First-principles data

rev-vdW-DF2 predicts that a sheet of CdAt2 [P-3m1] (1 layer) has an ionization potential of 5.92 eV.